First-principles data

Calculations on the fragmentation of gaseous YI₂⁺ to YI⁺ and a neutral I atom with ωB97M-V//ωB97X-D3(BJ) (remark: not checked against measurements; includes a large, rough spin-orbit shift) yield an energy change on dissociation at 0 K of 3.42 eV.
Calculations on the gas-phase dissociation Ni(PH3)⁺ → Ni + PH3⁺ with ωB97M-V//ωB97X-D3(BJ) (remark: not checked against measurements; unsure, as CCSD(T) disagrees; the double hybrid and the other functionals disagree) yield an energy change on dissociation at 0 K of 4.68 eV.